Calculations on the Ge_La–V_O pair in hexagonal lanthanum(III) oxide [P-3m1] (0 charge state, spin-1/2, at the O site with 4 La neighbors at an average distance of 2.39 Å, near-Cs symmetry) with DD-PBE0 on HSE06 geometries (remark: this charge is never the stable one) yield a net unpaired spin on all germanium atoms combined of 0.52 electrons, a net unpaired spin on all lanthanum atoms combined of 0.20 electrons and a net unpaired spin on all oxygen atoms combined of 0.28 electrons.